First-principles data

PBE0-D3(BJ)//ωB97X-D3(BJ) gives the gas-phase dissociation WF3Cl2 → WF2Cl2 + F (remark: not checked against measurements) a dissociation energy at 0 K of 4.73 eV.
CCSD(T)//ωB97X-D3(BJ) predicts that the dissociation of gaseous Ru(C2H4)(CO)2 into Ru(CO)2 and C2H4 (remark: not checked against measurements) has a dissociation energy at 0 K of 1.53 eV.